DFT results

## SrIn2I4 in C2/m, no. 12
r²SCAN+SOC results
volume: 44 Å³ per atom

## Y2VO5 in C2/c, no. 15, O-site N (site 2 of 5), 1 in 20
HSE06 hybrid DFT results
calculated widest gap near the Fermi level: 2.762 eV
calculated gap between filled and empty levels: 2.762 eV
net spin moment of the cell: 3 μB
largest spin moment on one atom: 0.772 μB

## ZrNi2In5(100) in I4/mmm, no. 139, 4.3 Å film
r2SCAN meta-GGA results
density of states within about 0.2 eV of the Fermi level: 0.819 states/eV per atom

## POF in P21
DD-r²SCANH results
calculated widest gap near the Fermi level: 7.590 eV
calculated gap between filled and empty levels: 7.590 eV

## NbWMo2Co12 in Imm2, no. 44, neutral Mo antisite on the Co site (site 1 of 6), 32-atom cell, from the pure elements
r2SCAN meta-GGA results
formation energy: 1.1 eV

## La3SmN4 in Pm-3m, no. 221
r²SCAN+SOC results
remark: doubtful: it includes the strain energy of another functional's geometry
energy of mixing from SmN and LaN in the Fm-3m structure: 27.07 meV/atom

## MnFe3Co2 in Cmmm, no. 65
DFT (PBEsol) results
density of states within about 0.2 eV of the Fermi level: 0.784 states/eV per atom
spin polarisation near the Fermi level: 48.30 %
largest spin moment on one atom: 2.664 μB

## CaMnRuGe2(100) in I-4m2, no. 119, 8.0 Å film
r2SCAN meta-GGA results
net magnetic moment: 0.7 μB per atom